DFT results

| compound | space group | functional | remark | result |
|---|---|---|---|---|
| ZrRu2Si | Fm-3m | r2SCAN | - | shear modulus (Hill average) 112.7 GPa; Young's modulus (Hill average) 291.9 GPa; elastic constant C11 427.3 GPa; elastic constant C12 141.7 GPa; elastic constant C44 96.18 GPa |
| AlLuNb$_{2}$O$_{8}$ | No. 8 | SevenNet-l3i5 (machine-learned potential) | - | shear modulus (Hill average) 45.46 GPa; Young's modulus (Hill average) 123.9 GPa; highest zone-centre vibration of the computed cell 892.1 cm⁻¹; energy of mixing from AlNbO4 and LuNbO4 in the C2/m structure 53.84 meV/atom; Poisson's ratio (Hill average) 0.362; longitudinal speed of sound in a polycrystal 6.373 km/s |
| LiHfRhSn | F-43m | PBEsol | - | shear modulus (Hill average) 75.17 GPa; Young's modulus (Hill average) 191.9 GPa; elastic constant C11 208.0 GPa; elastic constant C12 110.8 GPa; elastic constant C44 100.7 GPa |
| Al$_{4}$Ga$_{3}$InP$_{8}$ | No. 160 | MACE-MPA-0 (machine-learned potential) | - | shear modulus (Hill average) 40.82 GPa; Young's modulus (Hill average) 105.7 GPa; elastic constant C11 150.2 GPa; elastic constant C12 59.85 GPa; elastic constant C13 48.33 GPa; elastic constant C33 158.7 GPa |
| Ag$_{2}$BeGeO$_{4}$ | No. 82 | MACE-MPA-0 (machine-learned potential) | - | shear modulus (Hill average) 29.42 GPa; Young's modulus (Hill average) 80.73 GPa; elastic constant C11 156.3 GPa; elastic constant C12 92.89 GPa; elastic constant C13 86.18 GPa; elastic constant C33 118.8 GPa |
| ordered W$_{0.375}$Mo$_{0.625}$ | No. 115 | PET-OMAD-S (machine-learned potential) | - | shear modulus (Hill average) 102.5 GPa; Young's modulus (Hill average) 273.4 GPa; elastic constant C11 405.7 GPa; elastic constant C12 220.1 GPa; elastic constant C13 193.9 GPa; elastic constant C33 434.2 GPa |
| Cr$_{3}$MoNb$_{2}$ | No. 166 | SevenNet-0 (machine-learned potential) | - | shear modulus (Hill average) 37.61 GPa; Young's modulus (Hill average) 106.4 GPa; highest zone-centre vibration of the computed cell 282.4 cm⁻¹; energy of mixing from NbCr2 and NbMo2 in the Fd-3m structure 2.466 meV/atom; Poisson's ratio (Hill average) 0.415; longitudinal speed of sound in a polycrystal 5.613 km/s |
| Cu$_{2}$HfRh$_{2}$ScSi$_{4}$ | No. 21 | PET-MAD-S 1.6 (machine-learned potential) | - | shear modulus (Hill average) 60.69 GPa; Young's modulus (Hill average) 161.7 GPa; highest zone-centre vibration of the computed cell 516.1 cm⁻¹; energy of mixing from ScRhCuSi2 and HfRhCuSi2 in the I-4m2 structure 0.721 meV/atom; Poisson's ratio (Hill average) 0.332; longitudinal speed of sound in a polycrystal 5.651 km/s |
| ordered In$_{0.2}$Al$_{0.8}$Sb | No. 82 | PET-OMAD-S (machine-learned potential) | - | shear modulus (Hill average) 26.89 GPa; Young's modulus (Hill average) 68.22 GPa; elastic constant C11 79.54 GPa; elastic constant C12 31.53 GPa; elastic constant C13 36.81 GPa; elastic constant C33 72.50 GPa |
| N$_{3}$PSr$_{4}$ | No. 8 | PET-OMAD-S (machine-learned potential) | - | shear modulus (Hill average) 23.35 GPa; Young's modulus (Hill average) 55.09 GPa; highest zone-centre vibration of the computed cell 1528 cm⁻¹; Poisson's ratio (Hill average) 0.180; longitudinal speed of sound in a polycrystal 4.024 km/s; transverse speed of sound in a polycrystal 2.515 km/s |
| Hg2Mn3S2Te3 | R3m | PET-OMat-S (machine-learned potential) | not the ground state | shear modulus (Hill average) 11.31 GPa; Young's modulus (Hill average) 30.92 GPa; elastic constant C11 54.40 GPa; elastic constant C12 28.81 GPa; elastic constant C13 29.06 GPa; elastic constant C33 68.83 GPa |
| CsBiS2 | R3m | MACE-MPA-0 (machine-learned potential) | - | shear modulus (Hill average) 17.56 GPa; Young's modulus (Hill average) 45.17 GPa; elastic constant C11 55.97 GPa; elastic constant C12 23.27 GPa; elastic constant C13 22.42 GPa; elastic constant C33 69.88 GPa |
| ordered Ba$_{0.75}$Sr$_{0.25}$Mg | No. 229 | PET-OMAD-S (machine-learned potential) | - | shear modulus (Hill average) 9.81 GPa; Young's modulus (Hill average) 24.73 GPa; highest zone-centre vibration of the computed cell 158.9 cm⁻¹; energy of mixing from BaMg and SrMg in the Pmma structure 4.789 meV/atom; Poisson's ratio (Hill average) 0.261; longitudinal speed of sound in a polycrystal 3.055 km/s |
| CaO$_{4}$SnSr | No. 26 | HSE06 | - | shear modulus (Hill average) 61.96 GPa; Young's modulus (Hill average) 159.1 GPa; highest zone-centre vibration of the computed cell 621.4 cm⁻¹; energy of mixing from Ca2SnO4 and Sr2SnO4 in the Pbam structure 8.756 meV/atom; Poisson's ratio (Hill average) 0.283; longitudinal speed of sound in a polycrystal 6.218 km/s |
| Cs$_{3}$H$_{4}$KO$_{4}$ | No. 1 | PBEsol | - | shear modulus (Hill average) 11.10 GPa; Young's modulus (Hill average) 28.81 GPa; highest zone-centre vibration of the computed cell 3330 cm⁻¹; energy of mixing from CsHO and KHO in the Cmc21 structure 13.78 meV/atom; Poisson's ratio (Hill average) 0.298; longitudinal speed of sound in a polycrystal 3.034 km/s |
| Mg$_{4}$O$_{8}$SiSn | No. 156 | PET-OMAD-S+D3(BJ) (machine-learned potential) | - | shear modulus (Hill average) 52.32 GPa; Young's modulus (Hill average) 136.3 GPa; elastic constant C11 166.2 GPa; elastic constant C12 78.41 GPa; elastic constant C13 65.11 GPa; elastic constant C33 318.5 GPa |
| S$_{5}$Te$_{2}$Zn$_{7}$ | No. 160 | PET-MAD-S 1.6 (machine-learned potential) | - | shear modulus (Hill average) 31.29 GPa; Young's modulus (Hill average) 80.83 GPa; elastic constant C11 112.7 GPa; elastic constant C12 42.32 GPa; elastic constant C13 36.99 GPa; elastic constant C33 124.1 GPa |
| F$_{6}$PdSr | No. 225 | PBEsol | - | shear modulus (Hill average) 18.45 GPa; Young's modulus (Hill average) 49.53 GPa; elastic constant C11 134.6 GPa; elastic constant C12 11.08 GPa; elastic constant C44 5.62 GPa |
| Ag$_{2}$GeHgTe$_{4}$ | No. 121 | PET-OMat-S+D3(BJ) (machine-learned potential) | - | shear modulus (Hill average) 11.74 GPa; Young's modulus (Hill average) 32.33 GPa; elastic constant C11 53.32 GPa; elastic constant C12 39.97 GPa; elastic constant C13 39.28 GPa; elastic constant C33 51.39 GPa |
| O$_{8}$PbSiSn$_{2}$ | No. 65 | PET-MAD-S 1.6+D3(BJ) (machine-learned potential) | - | shear modulus (Hill average) 100.8 GPa; Young's modulus (Hill average) 260.3 GPa; Poisson's ratio (Hill average) 0.291; longitudinal speed of sound in a polycrystal 6.812 km/s; transverse speed of sound in a polycrystal 3.696 km/s; elastic Debye temperature 547.6 K |
| Au$_{2}$SbTl | No. 166 | PET-OMAD-S (machine-learned potential) | - | shear modulus (Hill average) 8.42 GPa; Young's modulus (Hill average) 24.14 GPa; elastic constant C11 86.76 GPa; elastic constant C12 54.88 GPa; elastic constant C13 59.32 GPa; elastic constant C33 57.68 GPa |
| BiGeO$_{5}$Sb | No. 8 | MACE-MPA-0 (machine-learned potential) | - | shear modulus (Hill average) 32.71 GPa; Young's modulus (Hill average) 79.24 GPa; highest zone-centre vibration of the computed cell 775.3 cm⁻¹; energy of mixing from Bi2GeO5 and Sb2GeO5 in the Cmc21 structure -0.083 meV/atom; Poisson's ratio (Hill average) 0.211; longitudinal speed of sound in a polycrystal 3.692 km/s |
| Cd$_{2}$InO$_{8}$Sc$_{3}$ | No. 166 | MACE-MPA-0+D3(BJ) (machine-learned potential) | - | shear modulus (Hill average) 48.43 GPa; Young's modulus (Hill average) 130.3 GPa; highest zone-centre vibration of the computed cell 606.8 cm⁻¹; energy of mixing from CdIn2O4 and CdSc2O4 in the Fd-3m structure 16.75 meV/atom; Poisson's ratio (Hill average) 0.345; longitudinal speed of sound in a polycrystal 6.189 km/s |
| AgSTeTl | No. 24 | MACE-MPA-0 (machine-learned potential) | - | shear modulus (Hill average) 8.63 GPa; Young's modulus (Hill average) 23.95 GPa; Poisson's ratio (Hill average) 0.388; longitudinal speed of sound in a polycrystal 2.721 km/s; transverse speed of sound in a polycrystal 1.166 km/s; elastic Debye temperature 125.1 K |
| ordered In$_{0.4}$Ga$_{0.6}$N | No. 119 | GFN1-xTB (tight binding) | - | shear modulus (Hill average) 42.03 GPa; Young's modulus (Hill average) 109.1 GPa; elastic constant C11 154.9 GPa; elastic constant C12 44.56 GPa; elastic constant C13 71.25 GPa; elastic constant C33 125.7 GPa |
| HgP$_{2}$ | No. 98 | PET-OMAD-S (machine-learned potential) | - | shear modulus (Hill average) 23.59 GPa; Young's modulus (Hill average) 60.79 GPa; elastic constant C11 56.29 GPa; elastic constant C12 35.82 GPa; elastic constant C13 40.12 GPa; elastic constant C33 107.5 GPa |
| P$_{2}$Pb$_{2}$Te$_{5}$ | No. 164 | rVV10 | - | shear modulus (Hill average) 25.77 GPa; Young's modulus (Hill average) 64.38 GPa; elastic constant C11 80.37 GPa; elastic constant C12 20.43 GPa; elastic constant C13 31.74 GPa; elastic constant C33 57.50 GPa |
| Cs3RbTe4 | Pm | PET-OMAD-S (machine-learned potential) | - | shear modulus (Hill average) 8.66 GPa; Young's modulus (Hill average) 21.33 GPa; highest zone-centre vibration of the computed cell 167.3 cm⁻¹; energy of mixing from CsTe and RbTe in the Pbam structure 3.505 meV/atom; Poisson's ratio (Hill average) 0.232; longitudinal speed of sound in a polycrystal 2.231 km/s |
| IrGaS | Pmn21 | PET-OMat-S (machine-learned potential) | - | shear modulus (Hill average) 69.99 GPa; Young's modulus (Hill average) 178.0 GPa; Poisson's ratio (Hill average) 0.272; longitudinal speed of sound in a polycrystal 4.783 km/s; transverse speed of sound in a polycrystal 2.677 km/s; elastic Debye temperature 347.3 K |
| Ca2MgNBi | P4/mmm | PET-OMAD-S (machine-learned potential) | - | shear modulus (Hill average) 50.98 GPa; Young's modulus (Hill average) 120.6 GPa; highest zone-centre vibration of the computed cell 455.8 cm⁻¹; Poisson's ratio (Hill average) 0.183; longitudinal speed of sound in a polycrystal 5.011 km/s; transverse speed of sound in a polycrystal 3.121 km/s |
| CaO$_{6}$SnW | No. 149 | PBEsol | - | shear modulus (Hill average) 46.25 GPa; Young's modulus (Hill average) 120.3 GPa; elastic constant C11 229.8 GPa; elastic constant C12 119.2 GPa; elastic constant C13 55.89 GPa |
| Cd$_{3}$HgSe$_{7}$Zn$_{3}$ | No. 160 | Stillinger-Weber (force field) | - | shear modulus (Hill average) 28.11 GPa; Young's modulus (Hill average) 72.76 GPa; elastic constant C11 107.3 GPa; elastic constant C12 42.57 GPa; elastic constant C13 35.02 GPa; elastic constant C33 93.57 GPa |